DFT results

Compound, Space group, System, Method, Direction-averaged lattice thermal conductivity κ_lat at 300 K from the phonon BTE with a machine learning potential and one element's atomic mass altered [W/(m K)], "κL along the highest-κL direction with one element's mass modified (BTE, MLIP, 300 K) [W/(m K)]", "Lattice thermal conductivity along the least conductive direction at 300 K (BTE, machine-learned potential, atomic mass of one element changed) [W/(m K)]", Ratio of maximum to minimum directional lattice thermal conductivity at 300 K from the Boltzmann transport equation with a machine learning potential and a modified atomic mass for one element, "Isotopically pure κ_lat at 300 K (orientational average, phonon BTE, machine-learned force field, mass substitution on one element) [W/(m K)]", Average phonon linewidth-to-frequency ratio at 300 K from the Boltzmann transport equation using a machine-learned potential with the mass of one element altered [%]
LuO8P2Sc, "P2/c, no. 13", "temperature: 300, mass of: Lu, mass: 45.0", "Boltzmann equation in PET-MAD, on a structure that the potential relaxed and DFT didn't, with Lu's mass set to 45", 11.55, 15.59, 9.32, 1.67, 11.57, 1.2
LuO6SbSr2, "P21/c, no. 14", "temperature: 300, mass of: Sb, mass: 209.0", "Boltzmann equation in PET-MAD, on a structure that the potential relaxed and DFT didn't, with Sb's mass set to 209", 4.51, 4.76, 4.34, 1.10, 4.52, 2.3